Simulation summary

## PbRe2O6 (P-31m)
HSE12s results
magnetic moment: 0.4 μB/atom

## PrMn2GeSi (I4mm)
HSE06 results
magnetic moment: 2.1 μB/atom

## TiBiS2 (P-6m2), on the lattice of TiBiSe2
TM results
magnetic moment: 0.2 μB/atom

## Nb2Mn3Si (R-3m)
r2SCAN results
magnetic moment: 0.7 μB/atom

## TiReSSe3 (P3m1)
r2SCAN results
magnetic moment: 0.1 μB/atom

## TiN (P-6m2)
PBEsol results
magnetic moment: 0.2 μB/atom

## Fe7Al2 (P-3m1), +3.6% biaxial strain in the (0001) plane
r2SCAN results
magnetic moment: 2.0 μB/atom

## L12 Co3Pt
r2SCAN results
magnetic moment: 1.6 μB/atom

## orthorhombic CuGeO3, -1% uniaxial strain along [010]
HSE06+D3(BJ) results
remark: not the ground state
magnetic moment: 0.2 μB/atom

## PdFeOTe (P4/nmm), -1.5% uniaxial strain along [110], other dimensions held
optB88-vdW+U results
magnetic moment: 1.0 μB/atom

## ScMn3Pb2 (P-3m1)
LDA results
remark: not the ground state
magnetic moment: 0.9 μB/atom

## VTl2F4 (I4/mmm), +2.4% biaxial strain in the (001) plane, other dimensions held
LDA results
magnetic moment: 0.4 μB/atom